Simulation summary

With r2SCAN+rVV10, we obtain for InBi3 (C222, no. 21) a C44 of 5.1 GPa, a C55 of 1.3 GPa and a C66 of 10.8 GPa.
With r²SCAN, we obtain for BaLaRuIn2 (P4/mmm, no. 123) an unscreened Drude plasma energy of 3.58 eV, a minimum Drude plasma frequency over polarization directions of 3.09 eV, a ħω of the lowest plasmon of 12.20 eV, a percentage of solar radiation absorbed by an opaque slab of 53 %, a VLT (10 nm film) of 28 % and a hyperbolic window width of 0.00 eV.
Calculations on Rb2NaCoF6 (Immm, no. 71) with r2SCAN+U yield a magnitude of CQ(Na) of 0.375 MHz, a highest nuclear quadrupole resonance frequency of sodium of 0.190 MHz, a Vzz at the Co nucleus of 23.6 ×10²¹ V/m², an EFG asymmetry parameter η at the Co site of 0.09, a magnitude of CQ(Co) of 240 MHz and a highest nuclear quadrupole resonance frequency of cobalt of 51.3 MHz.
Calculations on GdDySe2I2 (Pmm2, no. 25) with r2SCAN+rVV10 yield a total magnetic moment without the Dy 4f contribution of 0.00 μB per formula unit.
Calculations on Pt3P2S8 (P-3m1, no. 164) with r2SCAN+SOC yield a bandgap (r2SCAN, SOC included) of 1.76 eV.
With r²SCAN, we obtain for La2Cu4AlGe3 (P-4m2, no. 115) an unscreened Drude plasma energy of 4.49 eV, a minimum Drude plasma frequency over polarization directions of 3.53 eV, a ħω of the lowest plasmon of 14.64 eV, a percentage of solar radiation absorbed by an opaque slab of 44 %, a VLT (10 nm film) of 26 % and a hyperbolic window width of 0.00 eV.
Calculations on UO2(O2)·4H2O (C2/c, no. 15) with r2SCAN+rVV10 yield a CBM effective mass of 15.00 m₀.
Calculations on CdZnO2 (P21, no. 4) with r2SCAN shifted to the HSE06 gap yield a theoretical blueshift of the absorption onset from the bandgap of 0.10 eV, a direct absorption onset at α = 10 μm⁻¹ of 2.56 eV, an α_dir(589 nm) of 7.6 per μm and a maximum theoretical PV efficiency for a 0.5-micrometer-thick absorber (direct absorption only) of 29.4 %.